Task: estimate the r2SCAN+D3(BJ) result for CuV3O8 (C2/m) (+0.5% biaxial strain in the (010) plane) (remark: doubtful: the result may have an error that comes from the set-up or the analysis).
Answer: total magnetic moment per atom 0.16 μ_B/atom

Q: What does PBEsol give for chromium titanium tungsten nitride (Cr₂TiW₂N₅) (No. 156) (P3m1 configuration, 5% heteroatomic pairs)?
A: The total magnetic moment per atom is 0.04 μ_B/atom.

Task: estimate the r2SCAN result for Ti₂FeCu₉ intermetallic (No. 123) (at the lattice parameters of Ti₂FeNi₉) (remark: doubtful).
Answer: total magnetic moment per atom 0.46 μ_B/atom

Q: What does rVV10 give for OsS₂Cl₁₂ (No. 12) (at the lattice parameters of OsS₂Br₁₂)?
A: The total magnetic moment per atom is 0.13 μ_B/atom.

Q: What does MGGAC give for Chevrel-phase NpMo₆Se₈ ((0001) biaxial strain, ε = +1.5%)?
A: The total magnetic moment per atom is 0.20 μ_B/atom.

Q: What does r2SCAN give for Mn₅FeCo₄ intermetallic (No. 123) (remark: doubtful)?
A: The total magnetic moment per atom is 1.92 μ_B/atom.

Q: What does HSE06 give for EuCu₂Al intermetallic (No. 166)?
A: The total magnetic moment per atom is 1.84 μ_B/atom.

Task: estimate the PBEsol+SOC result for NpCo₂ intermetallic (No. 166).
Answer: total magnetic moment per atom 0.00 μ_B/atom

Q: What does HSE06 give for FeCo2Te4 (C2/m)?
A: The total magnetic moment per atom is 0.38 μ_B/atom.

Q: What does rVV10 give for C₁₂H₂₄MnN₆O₂S₄ (No. 14) (at 2 GPa)?
A: The total magnetic moment per atom is 0.10 μ_B/atom.

Q: What does r2SCAN give for MnZn intermetallic (No. 123) (parallel (FM) spin order)?
A: The total magnetic moment per atom is 1.85 μ_B/atom.

Q: What does r2SCAN give for neptunium rhodium germanide (NpRh₂Ge₂) (No. 139) (+3% uniaxial strain parallel to [001])?
A: The total magnetic moment per atom is 0.88 μ_B/atom.